Calculated properties

## Sr3WO6 (tristrontium tungstate) (R-3, #148), Te_{W} center (site 1 of 2), 1 out of 4
M05 results
calculated largest eigenvalue gap in the neighborhood of the Fermi level: 5.856 eV
calculated HOMO-LUMO gap: 5.856 eV

## Pd2Sn3 (P63/mmc, #194)
mBEEF results
density of states within about 0.4 eV of the Fermi energy: 0.323 states/eV per atom

## NbTi5C6 (P-3m1, #164), O_{i}^× center, supercell size: 48 atoms
DFT (r2SCAN) results
maximum change in position of a host atom: 0.231 Å

## Co2Ni3PtCu8 (C2, #5)
DFT (PBEsol) results
ρ_calc: 10.47 g/cm^3
mean nearest-neighbour distance: 2.449 Å
cell length a: 4.390 Å
cell parameter along the b axis: 17.53 Å
lattice parameter c: 4.389 Å
interaxial angle β in the conventional cell: 110.4 degrees

## YCoSi (P4/nmm, #129), Va_{Y}^× center, vs. pure elements, 24 atoms/cell
DFT (r2SCAN) results
formation energy: 3.37 eV

## Zr4Co7Ge6 (Im-3m, #229), Ni_{Co} center (6-fold site), 1 out of 14
r2SCAN+SOC results
density of states within about 0.4 eV of the Fermi energy: 0.549 states/eV per atom

## W2MoGe2Si4 (I4mm), neutral Mo vacancy, 36-atom cell, from the pure elements
r2SCAN+SOC results
remark: doubtful: it includes the strain energy of another functional's geometry
formation energy: 3.62 eV

## Fr6H2BrF3 (Cm, #8)
DFT (PBEsol) results
calculated band gap: 2.46 eV

## MgZn5S4Se2 (P3m1, #156), Va_{S}^× center (site 2 of 4), vs. pure elements, 36 atoms/cell
MACE-MPA-0 (machine-learned potential) results
formation energy: 3.66 eV

## Hf4SnSe10 (C2/m, #12), Sn_{i}^× center, vs. pure elements, 30 atoms/cell
rVV10 results
formation energy: -0.09 eV

## Ga3AlN4 (R3m, #160), Va_{Ga}^× center (site 2 of 3), vs. pure elements, 32 atoms/cell
SevenNet-l3i5 (machine-learned potential) results
formation energy: 7.20 eV

## Pb3O4 (Pbam), Br substituting for O (3-fold site), 1 in 16
DFT (r2SCAN) results
calculated largest eigenvalue gap in the neighborhood of the Fermi level: 0.890 eV
calculated HOMO-LUMO gap: 0.000 eV
measured: undoped Pb3O4 (red lead, P42/mbc): band gap 2.14 eV

## BaGa4O7 (Pmn21, #31), Pb_{Ga} center (site 2 of 2), 1 out of 16
PET-OMat-S (machine-learned potential) results
substitution energy E_sub: 3.39 eV

## InAlPSb (P3m1, #156), P_{Sb}^× center, supercell size: 36 atoms
DFT (PBEsol) results
density of states within about 0.4 eV of the Fermi energy: 0.104 states/eV per atom

## TaIr2Cu (I4/mmm, #139)
DFT (PBEsol) results
lowest zone-centre optic mode frequency (negative when imaginary): 136.9 1/cm

## BaIrGeO6 (P312), (11-20) surface, 7.7 Å film
DFT (PBEsol) results
remark: not the ground state
electron work function: 5.87 eV